We ran rev-vdW-DF2 on SnCuO2 (P4/nmm, tetragonal) and found that its heat of formation is -1.0 eV/atom.

When CuAuClI (Pmm2) is calculated with PBE+D3(BJ), the heat of formation is -0.1 eV/atom.